DFT results

* PtAl(100)/TiN(100) interface: r²SCAN+rVV10 ideal work of separation (W_sep) 1.59 J m⁻², shortest film–substrate distance 2.06 Å, work function difference (film minus the substrate) 1.72 eV
* InF3(01-12)/hexagonal MoS2(0001) interface: r²SCAN+rVV10 ideal work of separation (W_sep) 0.293 J m⁻², shortest film–substrate distance 2.86 Å, interface dipole (ID) 0.225 eV
* RbIO3(11-20)/CaMg2N2(0001) interface: r²SCAN+rVV10 ideal work of separation (W_sep) 0.770 J m⁻², shortest film–substrate distance 1.93 Å, interface dipole (ID) 0.397 eV
* PdSe(001)/CaHI(001) interface, fit 2: r²SCAN+rVV10 ideal work of separation (W_sep) 0.213 J m⁻², shortest film–substrate distance 2.76 Å, interface dipole (ID) 0.931 eV
* RbO(001)/Cu2O(110) interface: r²SCAN+rVV10 ideal work of separation (W_sep) 0.592 J m⁻², shortest film–substrate distance 2.89 Å, interface dipole (ID) -2.47 eV
* BiTi8O7(010)/cubic TaN(100) interface: r²SCAN+rVV10 ideal work of separation (W_sep) 2.41 J m⁻², shortest film–substrate distance 2.08 Å, work function difference (film minus the substrate) 0.0310 eV
* Fm-3m Cu(100) on P4mm BaTiO3(100): r²SCAN+rVV10 (remark: this method failed a lab check: work of separation) ideal work of separation (W_sep) 1.40 J m⁻²
* Mg(0001)/GaSe(0001) [P63/mmc] interface: r²SCAN+rVV10 (remark: this method failed a lab check: work of separation) ideal work of separation (W_sep) 0.237 J m⁻²
* Ba2ZnBi2(010)/Cs2ZrCl6(100) interface: r²SCAN+rVV10 ideal work of separation (W_sep) 0.263 J m⁻², shortest film–substrate distance 3.51 Å, interface dipole (ID) 0.809 eV
* Im-3m Na(110) on P63/mmc Lu(10-11): r²SCAN+rVV10 ideal work of separation (W_sep) 1.08 J m⁻², shortest film–substrate distance 3.38 Å, work function difference (film minus the substrate) -0.482 eV
* In(101)/LaPt2(100) interface, fit 2: r²SCAN+rVV10 ideal work of separation (W_sep) 2.19 J m⁻², shortest film–substrate distance 2.68 Å, work function difference (film minus the substrate) 0.0316 eV
* P63/m Si3N4(11-20) on Pmmm KAuO2(011): r²SCAN+rVV10 ideal work of separation (W_sep) 1.68 J m⁻², shortest film–substrate distance 1.65 Å, interface dipole (ID) 3.67 eV
* AlInP2(112) [zincblende (110)]/Cu3TaSe4(110) interface: r²SCAN+rVV10 ideal work of separation (W_sep) 0.902 J m⁻², shortest film–substrate distance 2.19 Å, interface dipole (ID) 0.453 eV
* Ag(110)/Sr3BiN(110) interface: r²SCAN+rVV10 (remark: this method failed a lab check: work of separation) ideal work of separation (W_sep) 1.30 J m⁻²
* Fm-3m Au(110) on P63/mmc YCuO2(11-22), fit 3: r²SCAN+rVV10 (remark: this method failed a lab check: work of separation) ideal work of separation (W_sep) 1.24 J m⁻²
* Cu(110)/Pt(100) interface, fit 4: r²SCAN+rVV10 ideal work of separation (W_sep) 3.89 J m⁻², shortest film–substrate distance 2.38 Å, work function difference (film minus the substrate) -1.27 eV
* Im-3m Mo(110) on F-43m ZnS(110): r²SCAN+rVV10 (remark: this method failed a lab check: work of separation) ideal work of separation (W_sep) 2.19 J m⁻²
* Pd(110)/CaP(10-10) interface: r²SCAN+rVV10 (remark: this method failed a lab check: work of separation) ideal work of separation (W_sep) 3.03 J m⁻²
* LiZnN(110)/SrTiO3(110) interface: r²SCAN+rVV10 ideal work of separation (W_sep) 1.27 J m⁻², shortest film–substrate distance 1.77 Å, interface dipole (ID) -0.662 eV
* GeSe(100)/TeO2(110) interface, fit 2: r²SCAN+rVV10 ideal work of separation (W_sep) 0.233 J m⁻², shortest film–substrate distance 2.68 Å, interface dipole (ID) 0.0689 eV
* Bi(0001) deposited on KTaO3(110) (cubic perovskite structure): r²SCAN+rVV10 (remark: this method failed a lab check: a work of adhesion's change between two substrates) separation work 0.310 J m⁻², adhesion energy Wad (capped at twice the metal's surface energy) 0.306 J m⁻², contact angle (CA) 90.9 deg
* Cu3Al(100)/Mo5Si3(110) interface: r²SCAN+rVV10 ideal work of separation (W_sep) 3.53 J m⁻², shortest film–substrate distance 2.37 Å, work function difference (film minus the substrate) 0.418 eV
* SrPd5(10-10)/NiSi(001) interface: r²SCAN+rVV10 ideal work of separation (W_sep) 4.23 J m⁻², shortest film–substrate distance 2.26 Å, work function difference (film minus the substrate) 0.731 eV
* HfSi2(010)/ZrSi2(010) interface, fit 2: r²SCAN+rVV10 ideal work of separation (W_sep) 4.88 J m⁻², shortest film–substrate distance 2.72 Å, work function difference (film minus the substrate) 0.415 eV
* hexagonal MoS2(0001)/ZnTe(110) interface, fit 3: r²SCAN+rVV10 ideal work of separation (W_sep) 0.213 J m⁻², shortest film–substrate distance 3.47 Å, interface dipole (ID) 0.127 eV
* Pnma BaI2(100) on Fd-3m La2Sn2O7(100): r²SCAN+rVV10 ideal work of separation (W_sep) 0.964 J m⁻², shortest film–substrate distance 2.39 Å, interface dipole (ID) -0.602 eV
* Al(100)/CaHCl(001) interface: r²SCAN+rVV10 (remark: this method failed a lab check: work of separation) ideal work of separation (W_sep) 0.225 J m⁻²
* Pbcn Mo2C(010) on Fmmm Cs2P3(001): r²SCAN+rVV10 (remark: this method failed a lab check: work of separation) ideal work of separation (W_sep) 0.439 J m⁻²
* R-3m MgAl2Se4(0001) on I41/a CaZnF4(112): r²SCAN+rVV10 ideal work of separation (W_sep) 0.323 J m⁻², shortest film–substrate distance 3.02 Å, interface dipole (ID) -0.0302 eV
* LaSF(001)/Rb2TeCl6(110) interface: r²SCAN+rVV10 ideal work of separation (W_sep) 0.310 J m⁻², shortest film–substrate distance 2.54 Å, interface dipole (ID) 0.444 eV
* BaO(100)/BaSiN2(010) interface: r²SCAN+rVV10 ideal work of separation (W_sep) 0.611 J m⁻², shortest film–substrate distance 2.72 Å, interface dipole (ID) 0.567 eV
* Fm-3m TbAs(100) on P43212 Cu2S(101): r²SCAN+rVV10 (remark: this method failed a lab check: work of separation) ideal work of separation (W_sep) 1.17 J m⁻²